solid K4(OSiMe3)4 (crystal of discrete molecules packed in F-43c, 2 f.u. in the primitive cell) was studied in r²SCAN-D4//rev-vdW-DF2 (remark: the same calculation in rev-vdW-DF2 missed its lab check on differences between like compounds; melting and decomposition are ignored; this method overstates metal-organics' vapor pressures, on average over tenfold), where its decimal logarithm of the saturated vapour pressure in Pa at 25 °C equals -8.1, its decimal logarithm of the saturated vapour pressure in Pa at 175 °C equals 1.8, its decimal logarithm of the saturated vapour pressure in Pa at 225 °C equals 3.8, its decimal logarithm of the saturated vapour pressure in Pa at 275 °C equals 5.4 and its temperature giving 1 Torr saturation vapor pressure over the solid equals 455 K.
SiH3Cl adsorbed on (112)-oriented, Si-terminated tetragonal WSi2 after prior adsorption of 8.0 Cl atoms/nm² (1.24 nm² of surface per periodic cell) was studied in RPBE//rev-vdW-DF2 (remark: the same calculation in rev-vdW-DF2 missed its lab check on clean surfaces; the surface itself rearranges; the layer has a lower arrangement that the search missed; may include a further rebuilding of the surface), where its energy of adsorption (negative = exothermic) equals 0.57 eV and its ΔΔE_ads vs. clean surface (positive = weaker binding) equals 0.42 eV.
Within r²SCAN ΔSCF on r²SCAN+rVV10 geometries, an N atom (in C12H33HfN4; bonded to H, 2 C and Hf) of reacted Hf(NEtMe)4 (turned into C12H33HfN4 (with H from the slab, on O)) on amorphous HfO2 with a surface OH density of 6.7 nm⁻² (adsorbed at a surface density of 0.42 × 10¹⁴ per cm²) (remark: not checked against measurements; one small patch, and a learned potential made the glass; other products may be lower) is found to have a N 1s BE shift with respect to N attached to 2 C and one Hf in gas-phase tetrakis(ethylmethylamino)hafnium of 1.26 eV, an initial-state component of the N 1s XPS chemical shift relative to nitrogen bonded to 2 C and Hf in gaseous tetrakis(ethylmethylamido)hafnium of 1.46 eV and a contribution of final-state effects to the N 1s XPS shift relative to nitrogen bonded to 2 C and Hf in gaseous tetrakis(ethylmethylamido)hafnium of -0.20 eV.
In diffusion by exchange with a vacancy in intermetallic RuTi in Pm-3m, no. 221 (Ru-site substitutional–vacancy pair, vacancy also on the Ru site) was studied in RPBE on r²SCAN geometries (remark: not checked against measurements; a structure wasn't relaxed in its final electronic state), where its vacancy–solute binding energy, positive for attraction equals 0.08 eV.